DFT results

lithium orthoplumbate (Li₄PbO₄) (space group Cmcm, no. 63)
functional: DFT (r2SCAN)
second-order elastic constant C11: 147 GPa
second-order elastic constant C12: 40.5 GPa
second-order elastic constant C13: 53.9 GPa
second-order elastic constant C22: 90.3 GPa
second-order elastic constant C23: 52.5 GPa
second-order elastic constant C33: 155 GPa

La₃Ag₂In₂ (space group C2/m, no. 12)
functional: DFT (r2SCAN)
mean atoms-in-molecules (AIM) charge on La: 1.38 e
mean atoms-in-molecules (AIM) charge on Ag: -0.83 e
mean atoms-in-molecules (AIM) charge on In: -1.24 e

Ca₂N₂Se (space group P1̄, no. 2)
functional: DFT (r2SCAN)
hole effective mass along a direction 14° from [101̄]: 1.3 m_0
hole effective mass along a direction 21° from [11̄1]: 1.7 m_0
hole effective mass m_h* at 19° from [010]: 5.4 m_0

KHgTlSe (space group F4̄3m, no. 216)
functional: r2SCAN+rVV10
cell volume per atom: 28.9 A^3/atom

YGaSi (space group P3m1, no. 156)
functional: DFT (r2SCAN)
shear modulus: 48.6 GPa
modulus of elasticity in tension: 121 GPa
Poisson ratio (ν): 0.24
crystal density: 5.24 g/cc
bulk modulus: 64.2 GPa
Ranganathan–Ostoja-Starzewski anisotropy index: 1.9

Ag2Zn(SCN)4 (space group C2/c)
functional: DFT (r2SCAN)
Pugh's ratio B/G: 1.94
speed of longitudinal sound waves: 2.76 km s⁻¹
transverse speed of sound: 1.52 km s⁻¹
Debye-averaged speed of sound: 1.70 km s⁻¹
θ_D: 185 K
minimum lattice thermal conductivity: 0.43 W m-1 K-1

Ca₂PuBr₆ (space group R3̄, no. 148)
functional: r2SCAN+rVV10
net spin moment: 0.67 Bohr magnetons per atom

CeCr₄S₈ (space group R3̄m, no. 166)
functional: DFT (r2SCAN)
mean atoms-in-molecules (AIM) basin volume for Ce: 18.9 Å3
mean atoms-in-molecules (AIM) basin volume for Cr: 9.5 Å3
mean atoms-in-molecules (AIM) basin volume for S: 25.7 Å3